DFT results

* wurtzite Al0.75Y0.25N(0001) film sandwiched between Si-terminated NiSi2(111) electrodes under short-circuit conditions, 8 cation planes thick, ordered alloy with zigzag chains of the rarer cation, fluorite-type NiSi2 strained to fit the film, abrupt single-domain model: PBEsol on r2SCAN+rVV10 geometries (remark: the same calculation in r2SCAN+rVV10 missed its lab check; includes any change in the interface's bonding) change in the electron barrier on polarization switching (pointing away from the electrode minus toward it) 0.32 eV
* low-density amorphous InGaZnO4 (4.75 g/cm³), O atom (bonded to 2 In, 1 Ga and 1 Zn; 2.79 Å from the defect) at an O vacancy holding one H (charge +1; as H on metal; the missing O was bonded to 2 In, 1 Ga and 1 Zn; nearest metals Ga at 2.0 Å, In at 2.0 Å, In at 2.5 Å, Zn at 2.8 Å and Zn at 3.5 Å): r²SCAN (remark: not checked against measurements; a learned potential made the glass; without the cell's charged background, about 0.2 eV higher per unit of positive charge; with the core hole its sign may differ) initial-state O 1s binding-energy shift (relative to its element's mean in the defect-free film) 0.71 eV, initial-state O 1s binding-energy shift (relative to the same atom without the defect) 0.07 eV
* cyclo-C(CF3)CHC(CF3)OSiHO adsorbed on Ir(211): RPBE//rev-vdW-DF2 (remark: the same calculation in rev-vdW-DF2 missed its lab check) formation energy (against HF(g), CH4(g), H2O(g), SiH4(g) and H2(g)) 8.55 eV
* clean TiN(100) surface, surface N atom (bonded to 5 Ti, and to Mo of the adsorbate; level with the adsorbate-free surface's top heavy atom) beside the adsorbed product of the step MoCl5 → MoCl4* + Cl*, areal coverage of 0.86 per square nanometer: RPBE ΔSCF on r2SCAN+rVV10 geometries (remark: its lab check passed, but had no case like this; the product may have lower forms) core-level N 1s binding energy (from the Fermi level, calibrated to one measured line) 397.75 eV, core-level N 1s binding-energy shift (relative to the substrate's own line) 0.54 eV
* O vacancy with added H near the interface of SiO2 on 4H-SiC(11-20), distance from interface 1 into the amorphous SiO2: 0.6 Å: HISS (remark: one site in one model; the passivant doesn't stay bonded at the defect; the same calculation in HSE06 missed its lab check) transition level above valence band of 4H-SiC (+1/-1) 2.04 eV
* 4H-silicon carbide, nearest-neighbor Al_Si–F_i pair, 4H polytype, charge 0, Cs symmetry, local vibrational mode: the 3rd highest of 4, mostly of atoms other than the defect's F and Al, in a phonon gap: RPBE at r2SCAN's lattice (remark: its lab check passed, but had no case like this) harmonic wavenumber 697 cm-1
* O-deficient site (V_O) with 2 F added, close to the a-HfO2/a-InGaZn4O7 interface, distance from interface 1 into the amorphous HfO2: 1.8 Å: r²SCAN (remark: one site in one model; the defect moves or rebonds away from this site; a lower structure may be missing; not checked against measurements) binding energy (positive if bound) relative to 2 free F atoms (Fermi level at the VBM of amorphous InGaZn4O7) 5.35 eV, binding energy (positive if bound) relative to 2 free F atoms (Fermi level at mid-gap of amorphous InGaZn4O7) 6.67 eV, binding energy (positive if bound) relative to 2 free F atoms (Fermi level at the CBM of amorphous InGaZn4O7) 8.00 eV
* an adatom of S on free-standing monolayer 1T-ZrS2: HSE (remark: such sites, shapes and spins missed their lab check) net spin moment (charge +2) 0.0 μB, net spin moment (charge +1) 1 μB, net spin moment (charge 0) 0.0 μB, net spin moment (charge -1) 1 μB, net spin moment (charge -2) 0.0 μB